DFT results

Crystal, Symmetry, Method, Bulk modulus [GPa]
Sc₄Bi₂PSe, P4/mmm, DFT-PBEsol, 78